Calculated properties

| Crystal | Case | Theory | Remark | Result |
|---|---|---|---|---|
| gaseous Se(OH)(OMe) | name: hydroxo(methoxo)selenium | G0W0@ωB97X-D3(BJ)//ωB97X-D3(BJ) | - | binding energy of occupied level 1 (counted from the highest, with levels of like energy grouped) 8.9 eV; binding energy of occupied level 2 (counted from the highest, with levels of like energy grouped) 11.1 eV; binding energy of occupied level 3 (counted from the highest, with levels of like energy grouped) 11.7 eV; binding energy of occupied level 4 (counted from the highest, with levels of like energy grouped) 13.1 eV; binding energy of occupied level 5 (counted from the highest, with levels of like energy grouped) 13.8 eV; binding energy of occupied level 6 (counted from the highest, with levels of like energy grouped) 15.2 eV |
| gaseous AgBr | name: silver monobromide | G0W0@ωB97X-D3(BJ)//ωB97X-D3(BJ) | not checked against measurements | binding energy of occupied level 1 (counted from the highest, with levels of like energy grouped) 9.4 eV; binding energy of occupied level 2 (counted from the highest, with levels of like energy grouped) 10.0 eV; binding energy of occupied level 3 (counted from the highest, with levels of like energy grouped) 13.4 eV; binding energy of occupied level 4 (counted from the highest, with levels of like energy grouped) 13.7 eV; binding energy of occupied level 5 (counted from the highest, with levels of like energy grouped) 22.3 eV |
| gaseous Ru(MeCp)H | name: hydrido(methylcyclopentadienyl)ruthenium | G0W0@ωB97X-D3(BJ)//ωB97X-D3(BJ) | not checked against measurements | binding energy of occupied level 1 (counted from the highest, with levels of like energy grouped) 7.3 eV; binding energy of occupied level 2 (counted from the highest, with levels of like energy grouped) 7.6 eV; binding energy of occupied level 3 (counted from the highest, with levels of like energy grouped) 7.9 eV; binding energy of occupied level 4 (counted from the highest, with levels of like energy grouped) 9.1 eV; binding energy of occupied level 5 (counted from the highest, with levels of like energy grouped) 9.9 eV; binding energy of occupied level 6 (counted from the highest, with levels of like energy grouped) 10.4 eV |
| gaseous Si(NMe2)2(OH) | name: bis(dimethylamido)(hydroxo)silicon | G0W0@ωB97X-D3(BJ)//ωB97X-D3(BJ) | not checked against measurements | binding energy of occupied level 1 (counted from the highest, with levels of like energy grouped) 7.2 eV; binding energy of occupied level 2 (counted from the highest, with levels of like energy grouped) 8.7 eV; binding energy of occupied level 3 (counted from the highest, with levels of like energy grouped) 9.4 eV; binding energy of occupied level 4 (counted from the highest, with levels of like energy grouped) 12.0 eV; binding energy of occupied level 5 (counted from the highest, with levels of like energy grouped) 12.5 eV; binding energy of occupied level 6 (counted from the highest, with levels of like energy grouped) 12.6 eV |
| gaseous SnF4(NCMe) | name: (acetonitrile)tetrafluorotin | G0W0@ωB97X-D3(BJ)//ωB97X-D3(BJ) | - | binding energy of occupied level 1 (counted from the highest, with levels of like energy grouped) 14.0 eV |
| gaseous FeO(OH) | name: hydroxooxoiron | G0W0@ωB97X-D3(BJ)//ωB97X-D3(BJ) | not checked against measurements; a ground state's spin is unsure | binding energy of occupied level 1 (counted from the highest, with levels of like energy grouped) 10.6 eV; binding energy of occupied level 2 (counted from the highest, with levels of like energy grouped) 10.8 eV; binding energy of occupied level 3 (counted from the highest, with levels of like energy grouped) 10.9 eV; binding energy of occupied level 4 (counted from the highest, with levels of like energy grouped) 11.1 eV; binding energy of occupied level 5 (counted from the highest, with levels of like energy grouped) 11.4 eV; binding energy of occupied level 6 (counted from the highest, with levels of like energy grouped) 12.0 eV |
| gaseous IrO2I2 | name: diiododioxoiridium | G0W0@ωB97X-D3(BJ)//ωB97X-D3(BJ) | not checked against measurements | binding energy of occupied level 1 (counted from the highest, with levels of like energy grouped) 9.2 eV; binding energy of occupied level 2 (counted from the highest, with levels of like energy grouped) 9.6 eV; binding energy of occupied level 3 (counted from the highest, with levels of like energy grouped) 9.9 eV; binding energy of occupied level 4 (counted from the highest, with levels of like energy grouped) 10.2 eV; binding energy of occupied level 5 (counted from the highest, with levels of like energy grouped) 10.5 eV; binding energy of occupied level 6 (counted from the highest, with levels of like energy grouped) 10.8 eV |
| gaseous GaF | name: gallium monofluoride | G0W0@ωB97X-D3(BJ)//ωB97X-D3(BJ) | - | binding energy of occupied level 1 (counted from the highest, with levels of like energy grouped) 10.5 eV |
| gaseous LaCl3(OH2) | name: aquatrichlorolanthanum | G0W0@ωB97X-D3(BJ)//ωB97X-D3(BJ) | not checked against measurements | binding energy of occupied level 1 (counted from the highest, with levels of like energy grouped) 11.1 eV; binding energy of occupied level 2 (counted from the highest, with levels of like energy grouped) 11.5 eV; binding energy of occupied level 3 (counted from the highest, with levels of like energy grouped) 11.9 eV; binding energy of occupied level 4 (counted from the highest, with levels of like energy grouped) 12.1 eV; binding energy of occupied level 5 (counted from the highest, with levels of like energy grouped) 15.2 eV; binding energy of occupied level 6 (counted from the highest, with levels of like energy grouped) 17.5 eV |
| gaseous SiF4(NH3) | name: amminetetrafluorosilicon | G0W0@ωB97X-D3(BJ)//ωB97X-D3(BJ) | - | binding energy of occupied level 1 (counted from the highest, with levels of like energy grouped) 13.5 eV; binding energy of occupied level 2 (counted from the highest, with levels of like energy grouped) 14.4 eV; binding energy of occupied level 3 (counted from the highest, with levels of like energy grouped) 15.3 eV; binding energy of occupied level 4 (counted from the highest, with levels of like energy grouped) 15.7 eV; binding energy of occupied level 5 (counted from the highest, with levels of like energy grouped) 16.2 eV; binding energy of occupied level 6 (counted from the highest, with levels of like energy grouped) 17.9 eV |
| gaseous RuCl2(CO)2 | name: dicarbonyldichlororuthenium | G0W0@ωB97X-D3(BJ)//ωB97X-D3(BJ) | not checked against measurements | binding energy of occupied level 1 (counted from the highest, with levels of like energy grouped) 9.7 eV; binding energy of occupied level 2 (counted from the highest, with levels of like energy grouped) 11.5 eV; binding energy of occupied level 3 (counted from the highest, with levels of like energy grouped) 11.6 eV; binding energy of occupied level 4 (counted from the highest, with levels of like energy grouped) 12.1 eV; binding energy of occupied level 5 (counted from the highest, with levels of like energy grouped) 12.7 eV; binding energy of occupied level 6 (counted from the highest, with levels of like energy grouped) 13.1 eV |
| gaseous WO2(OMe)2 | name: dimethoxodioxotungsten | G0W0@ωB97X-D3(BJ)//ωB97X-D3(BJ) | not checked against measurements | binding energy of occupied level 1 (counted from the highest, with levels of like energy grouped) 10.9 eV; binding energy of occupied level 2 (counted from the highest, with levels of like energy grouped) 11.3 eV; binding energy of occupied level 3 (counted from the highest, with levels of like energy grouped) 11.6 eV; binding energy of occupied level 4 (counted from the highest, with levels of like energy grouped) 11.9 eV; binding energy of occupied level 5 (counted from the highest, with levels of like energy grouped) 12.4 eV; binding energy of occupied level 6 (counted from the highest, with levels of like energy grouped) 13.4 eV |
| gaseous BFBr2 | name: dibromofluoroborane | G0W0@ωB97X-D3(BJ)//ωB97X-D3(BJ) | - | binding energy of occupied level 1 (counted from the highest, with levels of like energy grouped) 11.1 eV; binding energy of occupied level 2 (counted from the highest, with levels of like energy grouped) 11.4 eV; binding energy of occupied level 3 (counted from the highest, with levels of like energy grouped) 12.1 eV; binding energy of occupied level 4 (counted from the highest, with levels of like energy grouped) 12.4 eV; binding energy of occupied level 5 (counted from the highest, with levels of like energy grouped) 13.3 eV; binding energy of occupied level 6 (counted from the highest, with levels of like energy grouped) 16.0 eV |
| gaseous AlMe2(hmds) | name: (bis(trimethylsilyl)amido)dimethylaluminium | G0W0@ωB97X-D3(BJ)//ωB97X-D3(BJ) | - | binding energy of occupied level 1 (counted from the highest, with levels of like energy grouped) 8.8 eV |
| gaseous CBrI3 | name: bromotriiodomethane | G0W0@ωB97X-D3(BJ)//ωB97X-D3(BJ) | - | binding energy of occupied level 1 (counted from the highest, with levels of like energy grouped) 9.3 eV; binding energy of occupied level 2 (counted from the highest, with levels of like energy grouped) 9.6 eV; binding energy of occupied level 3 (counted from the highest, with levels of like energy grouped) 10.3 eV; binding energy of occupied level 4 (counted from the highest, with levels of like energy grouped) 10.4 eV; binding energy of occupied level 5 (counted from the highest, with levels of like energy grouped) 11.3 eV; binding energy of occupied level 6 (counted from the highest, with levels of like energy grouped) 14.0 eV |
| gaseous SiMe2(OSiMe3) | name: dimethyl(trimethylsiloxo)silicon | G0W0@ωB97X-D3(BJ)//ωB97X-D3(BJ) | not checked against measurements | binding energy of occupied level 1 (counted from the highest, with levels of like energy grouped) 7.5 eV; binding energy of occupied level 2 (counted from the highest, with levels of like energy grouped) 10.4 eV; binding energy of occupied level 3 (counted from the highest, with levels of like energy grouped) 10.7 eV; binding energy of occupied level 4 (counted from the highest, with levels of like energy grouped) 11.1 eV; binding energy of occupied level 5 (counted from the highest, with levels of like energy grouped) 12.4 eV; binding energy of occupied level 6 (counted from the highest, with levels of like energy grouped) 12.8 eV |
| gaseous SiHCl3 | name: trichlorosilane (TCS) | G0W0@ωB97X-D3(BJ)//ωB97X-D3(BJ) | - | binding energy of occupied level 1 (counted from the highest, with levels of like energy grouped) 12.1 eV; binding energy of occupied level 2 (counted from the highest, with levels of like energy grouped) 12.4 eV; binding energy of occupied level 3 (counted from the highest, with levels of like energy grouped) 13.1 eV; binding energy of occupied level 4 (counted from the highest, with levels of like energy grouped) 15.0 eV; binding energy of occupied level 5 (counted from the highest, with levels of like energy grouped) 15.1 eV; binding energy of occupied level 6 (counted from the highest, with levels of like energy grouped) 18.4 eV |
| gaseous HfF3(NH2) | name: amidotrifluorohafnium | G0W0@ωB97X-D3(BJ)//ωB97X-D3(BJ) | not checked against measurements | binding energy of occupied level 1 (counted from the highest, with levels of like energy grouped) 10.7 eV; binding energy of occupied level 2 (counted from the highest, with levels of like energy grouped) 14.1 eV; binding energy of occupied level 3 (counted from the highest, with levels of like energy grouped) 14.8 eV; binding energy of occupied level 4 (counted from the highest, with levels of like energy grouped) 15.4 eV; binding energy of occupied level 5 (counted from the highest, with levels of like energy grouped) 15.9 eV; binding energy of occupied level 6 (counted from the highest, with levels of like energy grouped) 17.1 eV |
| gaseous SiF3(StBu) | name: (tert-butanethiolato)trifluorosilane | G0W0@ωB97X-D3(BJ)//ωB97X-D3(BJ) | - | binding energy of occupied level 1 (counted from the highest, with levels of like energy grouped) 10.0 eV; binding energy of occupied level 2 (counted from the highest, with levels of like energy grouped) 11.5 eV; binding energy of occupied level 3 (counted from the highest, with levels of like energy grouped) 12.3 eV; binding energy of occupied level 4 (counted from the highest, with levels of like energy grouped) 12.7 eV; binding energy of occupied level 5 (counted from the highest, with levels of like energy grouped) 13.0 eV; binding energy of occupied level 6 (counted from the highest, with levels of like energy grouped) 13.7 eV |
| gaseous ScPhCl2 | name: dichloro(phenyl)scandium | G0W0@ωB97X-D3(BJ)//ωB97X-D3(BJ) | not checked against measurements | binding energy of occupied level 1 (counted from the highest, with levels of like energy grouped) 9.7 eV; binding energy of occupied level 2 (counted from the highest, with levels of like energy grouped) 9.8 eV; binding energy of occupied level 3 (counted from the highest, with levels of like energy grouped) 9.9 eV; binding energy of occupied level 4 (counted from the highest, with levels of like energy grouped) 11.5 eV; binding energy of occupied level 5 (counted from the highest, with levels of like energy grouped) 11.7 eV; binding energy of occupied level 6 (counted from the highest, with levels of like energy grouped) 12.1 eV |
| gaseous GaMe2 | name: dimethylgallium | G0W0@ωB97X-D3(BJ)//ωB97X-D3(BJ) | not checked against measurements | binding energy of occupied level 1 (counted from the highest, with levels of like energy grouped) 7.1 eV; binding energy of occupied level 2 (counted from the highest, with levels of like energy grouped) 9.6 eV; binding energy of occupied level 3 (counted from the highest, with levels of like energy grouped) 10.2 eV; binding energy of occupied level 4 (counted from the highest, with levels of like energy grouped) 12.9 eV; binding energy of occupied level 5 (counted from the highest, with levels of like energy grouped) 13.9 eV; binding energy of occupied level 6 (counted from the highest, with levels of like energy grouped) 14.1 eV |
| gaseous ZnCl2(NH3) | name: amminedichlorozinc | G0W0@ωB97X-D3(BJ)//ωB97X-D3(BJ) | - | binding energy of occupied level 1 (counted from the highest, with levels of like energy grouped) 10.9 eV |
| gaseous MnCl | name: manganese monochloride | G0W0@ωB97X-D3(BJ)//ωB97X-D3(BJ) | not checked against measurements | binding energy of occupied level 1 (counted from the highest, with levels of like energy grouped) 8.0 eV; binding energy of occupied level 2 (counted from the highest, with levels of like energy grouped) 11.0 eV; binding energy of occupied level 3 (counted from the highest, with levels of like energy grouped) 11.1 eV; binding energy of occupied level 4 (counted from the highest, with levels of like energy grouped) 11.9 eV; binding energy of occupied level 5 (counted from the highest, with levels of like energy grouped) 12.1 eV; binding energy of occupied level 6 (counted from the highest, with levels of like energy grouped) 14.3 eV |
| gaseous BH2 | name: boron dihydride | G0W0@ωB97X-D3(BJ)//ωB97X-D3(BJ) | not checked against measurements | binding energy of occupied level 1 (counted from the highest, with levels of like energy grouped) 9.1 eV; binding energy of occupied level 2 (counted from the highest, with levels of like energy grouped) 13.8 eV; binding energy of occupied level 3 (counted from the highest, with levels of like energy grouped) 14.2 eV; binding energy of occupied level 4 (counted from the highest, with levels of like energy grouped) 17.2 eV; binding energy of occupied level 5 (counted from the highest, with levels of like energy grouped) 18.0 eV |